compound	symmetry	case	theory	magnetic moment [μB/atom]
LaIrSbO6	P312	-4.5% biaxial strain in the (0001) plane	vdW-DF2	0.11